DFT results

In experiments on undoped Mg3V2O8 (Cmce), the optical gap is 3.85 eV (fundamental absorption boundary, optical absorption).
Task: estimate the DFT-HSE06 result for a substitutional sulfur impurity at the oxygen site (3-fold site) in Mg3V2O8 (space group R-3m) (substituted fraction x = 1/32).
Answer: calculated max. energy gap near E_F 3.515 eV and calculated energy gap between occupied and unoccupied states 3.515 eV

Task: estimate the TASK result for Ba substituting for Cs in Cs2Sb2Al2O7 (space group P-3m1) (1 in 6).
Answer: calculated max. energy gap near E_F 4.142 eV and calculated energy gap between occupied and unoccupied states 0.000 eV

Q: What does DFT-PBEsol give for a substitutional radium impurity at the rubidium site in alpha-RbN3 (space group I4/mcm) (substituted fraction x = 1/8)?
A: The calculated max. energy gap near E_F is 3.849 eV and the calculated energy gap between occupied and unoccupied states is 0.000 eV.

Q: What does DFT-HSE06 give for neutral antisite gallium on the aluminum sublattice in ordered In0.4Ga0.2Al0.4N (space group I-4m2) (50-atom host supercell)?
A: The calculated max. energy gap near E_F is 2.038 eV and the calculated energy gap between occupied and unoccupied states is 2.038 eV.